First-principles data

r2SCAN run on Co₅Ge₃ [Cmmm], neutral germanium antisite on the cobalt site (next to 7 Co and 6 Ge), supercell of 32 atoms finished: N(E) within ~0.4 eV of EF = 0.568 states/eV per atom, spin polarisation in the vicinity of the Fermi level = 4.06 %, maximum site-projected spin moment = 1.136 Bohr magnetons
PBEsol run on LaZr₂Ir₂ (100) [I4/mmm], slab thickness = 4.5 Å finished: specific surface energy = 1.54 J/m2
HSE06 run on Ni2In3 [P-3m1], (11-20) surface, 8.7 Å film finished: calculated energy gap = 0.00 eV
HISS run on LiSbO₃ (112̄0) [R3̄c], slab thickness = 7.8 Å finished: calculated energy gap = 3.68 eV
HSE06 run on In₂AlPAs₂ (100) [I4̄m2], slab thickness = 6.2 Å finished: mean nearest-neighbour (NN) spacing = 2.510 angstrom, film thickness measured between the outermost atomic centers = 4.708 angstrom, minimum atomic pair distance r_min = 2.447 angstrom
HSE06 run on ordered GeS₀.₅Te₀.₅ [Cc], neutral tellurium vacancy, 32-atom cell, chemical potentials of the pure elements (remark: doubtful: it includes the strain energy of another functional's geometry) finished: ΔEf = 1.40 eV
PBEsol run on InGa2PSb2 [Cm] finished: polycrystalline shear modulus in the Voigt-Reuss-Hill approximation = 30.38 GPa, isotropic Young's modulus in the Voigt–Reuss–Hill (VRH) scheme = 77.01 GPa, polycrystalline Poisson's ratio ν (Hill average) = 0.267, empirical-model Hv = 4.588 GPa, longitudinal sound velocity vl (polycrystalline) = 4.221 km s⁻¹, transverse elastic wave velocity in the polycrystal = 2.378 km s⁻¹
LC-ωPBE run on KScTl₂I₆ [R3], neutral thallium vacancy (site 1 of 2), supercell of 30 atoms (remark: doubtful) finished: calculated widest DOS gap near the Fermi level EF = 4.328 eV
HISS run on Nb₂O₅ [P1̄], nickel dopant on a niobium site, 1/8 substitution (remark: doubtful) finished: calculated widest DOS gap near the Fermi level EF = 1.494 eV; vs experiment: undoped Nb2O5 (U3O8 type): band gap 3.3 eV
PBEsol run on stannite Cu₂ZnSiTe₄ [I4̄2m], arsenic dopant on a zinc site, 1/4 substitution finished: substitution energy E_sub = 1.99 eV
PBEsol run on K₄TlInCl₆ [C2/m] finished: incompressibility = 20 GPa
MACE-MPA-0 (machine-learned potential) run on BaRhTeO6 [P312] finished: elastic tensor component C44 = 29.07 GPa, polycrystalline Poisson's ratio ν (Hill average) = 0.317, longitudinal sound velocity vl (polycrystalline) = 4.998 km s⁻¹, transverse elastic wave velocity in the polycrystal = 2.590 km s⁻¹, elastic Debye temperature θD = 342.7 K
AM05 run on Sc8P3S4 [C2/m] finished: N(E) within ~0.4 eV of EF = 0.419 states/eV per atom
r2SCAN run on Ta8Nb [I4/mmm], neutral O interstitial, 27-atom cell, Nb-rich finished: ΔEf = -4.22 eV
PBEsol run on CaLu₂Po₄ [P2/m], neutral polonium vacancy (5-fold site), 28-atom cell, chemical potentials of the pure elements finished: ΔEf = 3.31 eV
HISS+SOC run on RuRh₂Pt (100) [I4/mmm], slab thickness = 5.7 Å (remark: doubtful: it includes the strain energy of another functional's geometry) finished: specific surface energy = 2.88 J/m2